DFT results

Formula; Symmetry; Functional; L*; a* value; b* value; CIELAB chroma C*
tetragonal Ca-Ga-Sn compound Ca2GaSn4; I4/mmm; r2SCAN meta-GGA; 90; 0.00; 4; 4